Simulation summary

rubidium sodium gold antimonide (Rb₃NaAu₂Sb₂) (Pm, monoclinic); r²SCAN+rVV10; energy above hull 27 meV/atom; cohesive energy 2.64 eV/atom; density 5.62 g/cm³; formation energy with spin-orbit coupling -0.525 eV/atom